According to DFT (PBEsol), Mg$_3$Zn$_5$S$_7$Se in #156 has a formation energy of -1.02 eV/atom.